We ran r2SCAN+rVV10 on monoclinic Ba₂SiTe₂S₂ in P2₁/m and found that its bulk over shear modulus is 1.88, its longitudinal sound speed is 3.43 km/s, its transverse sound speed is 1.92 km/s, its mean sound speed is 2.13 km/s, its Debye temperature is 201 K and its minimum lattice thermal conductivity is 0.41 W/(m K).
When orthorhombic Ba-Sn compound BaSn₄ in Cmcm is calculated with r2SCAN (remark: metallic, and in good metals electrons carry most of the heat), the bulk over shear modulus is 2.16, the longitudinal sound speed is 3.21 km/s, the transverse sound speed is 1.72 km/s, the mean sound speed is 1.92 km/s, the Debye temperature is 182 K and the minimum lattice thermal conductivity is 0.38 W/(m K).
When hexagonal Ta-Au-Al compound Ta₂AuAl₃ in P6₃/mmc is calculated with r2SCAN (remark: metallic, and in good metals electrons carry most of the heat), the bulk over shear modulus is 1.60, the longitudinal sound speed is 5.40 km/s, the transverse sound speed is 3.15 km/s, the mean sound speed is 3.50 km/s, the Debye temperature is 415 K and the minimum lattice thermal conductivity is 1.0 W/(m K).
When trigonal rhodium silicide (Rh₃Si₂) in P3̄m1 is calculated with r2SCAN (remark: metallic, and in good metals electrons carry most of the heat), the bulk over shear modulus is 2.28, the longitudinal sound speed is 6.38 km/s, the transverse sound speed is 3.36 km/s, the mean sound speed is 3.75 km/s, the Debye temperature is 466 K and the minimum lattice thermal conductivity is 1.3 W/(m K).
When tetragonal copper chromium sulfide (Cu₂CrS₄) in I4̄2m is calculated with r2SCAN+rVV10, the bulk over shear modulus is 1.59, the longitudinal sound speed is 4.12 km/s, the transverse sound speed is 2.41 km/s, the mean sound speed is 2.67 km/s, the Debye temperature is 297 K and the minimum lattice thermal conductivity is 0.69 W/(m K).
We ran r2SCAN on tetragonal W-Ni-Zn compound WNi₆Zn in P4/mmm (remark: metallic, and in good metals electrons carry most of the heat) and found that its bulk over shear modulus is 2.06, its longitudinal sound speed is 5.82 km/s, its transverse sound speed is 3.16 km/s, its mean sound speed is 3.53 km/s, its Debye temperature is 468 K and its minimum lattice thermal conductivity is 1.3 W/(m K).
We ran r2SCAN+rVV10 on C18H20N2O14S2 in P-1 and found that its bulk over shear modulus is 3.82, its longitudinal sound speed is 3.87 km/s, its transverse sound speed is 1.71 km/s, its mean sound speed is 1.93 km/s, its Debye temperature is 271 K and its minimum lattice thermal conductivity is 0.91 W/(m K).
We ran r2SCAN+rVV10 on triclinic C₂₀H₂₄N₂O₆S₂ in P1̄ and found that its bulk over shear modulus is 2.15, its longitudinal sound speed is 3.77 km/s, its transverse sound speed is 2.02 km/s, its mean sound speed is 2.25 km/s, its Debye temperature is 322 K and its minimum lattice thermal conductivity is 1.0 W/(m K).
When Zr6AuBi in Pm-3 is calculated with r2SCAN (remark: metallic, and in good metals electrons carry most of the heat), the bulk over shear modulus is 1.87, the longitudinal sound speed is 4.62 km/s, the transverse sound speed is 2.58 km/s, the mean sound speed is 2.87 km/s, the Debye temperature is 306 K and the minimum lattice thermal conductivity is 0.69 W/(m K).
When orthorhombic Sc-Ni-Pd compound Sc₆Ni₅Pd in Cmmm is calculated with r2SCAN (remark: metallic, and in good metals electrons carry most of the heat), the bulk over shear modulus is 2.46, the longitudinal sound speed is 5.58 km/s, the transverse sound speed is 2.87 km/s, the mean sound speed is 3.21 km/s, the Debye temperature is 380 K and the minimum lattice thermal conductivity is 0.99 W/(m K).
We ran r2SCAN on tetragonal neodymium palladium antimonide (NdPdSb₂) in P4/nmm (remark: metallic, and in good metals electrons carry most of the heat) and found that its bulk over shear modulus is 2.25, its longitudinal sound speed is 3.73 km/s, its transverse sound speed is 1.97 km/s, its mean sound speed is 2.20 km/s, its Debye temperature is 225 K and its minimum lattice thermal conductivity is 0.50 W/(m K).
We ran r2SCAN on trigonal bismuth ruthenium oxide (BiRu₂O₆) in P3̄1m and found that its bulk over shear modulus is 2.30, its longitudinal sound speed is 5.61 km/s, its transverse sound speed is 2.94 km/s, its mean sound speed is 3.29 km/s, its Debye temperature is 419 K and its minimum lattice thermal conductivity is 1.2 W/(m K).
We ran r2SCAN on cubic Y-Rh compound Y₄Rh₃ in I4̄3d (remark: metallic, and in good metals electrons carry most of the heat) and found that its bulk over shear modulus is 3.73, its longitudinal sound speed is 4.10 km/s, its transverse sound speed is 1.82 km/s, its mean sound speed is 2.05 km/s, its Debye temperature is 217 K and its minimum lattice thermal conductivity is 0.54 W/(m K).
We ran r2SCAN on monoclinic zinc manganese selenide (Zn₂MnSe₃) in Cc and found that its bulk over shear modulus is 2.58, its longitudinal sound speed is 4.30 km/s, its transverse sound speed is 2.17 km/s, its mean sound speed is 2.44 km/s, its Debye temperature is 253 K and its minimum lattice thermal conductivity is 0.59 W/(m K).
When monoclinic ordered LaSb₀.₂P₀.₈ in C2/m is calculated with r2SCAN+rVV10, the bulk over shear modulus is 1.64, the longitudinal sound speed is 4.93 km/s, the transverse sound speed is 2.85 km/s, the mean sound speed is 3.17 km/s, the Debye temperature is 307 K and the minimum lattice thermal conductivity is 0.63 W/(m K).
When orthorhombic sodium ytterbium cadmium antimonide (Na₂YbCdSb₂) in Pmc2₁ is calculated with r2SCAN+rVV10, the bulk over shear modulus is 1.86, the longitudinal sound speed is 3.23 km/s, the transverse sound speed is 1.80 km/s, the mean sound speed is 2.01 km/s, the Debye temperature is 199 K and the minimum lattice thermal conductivity is 0.42 W/(m K).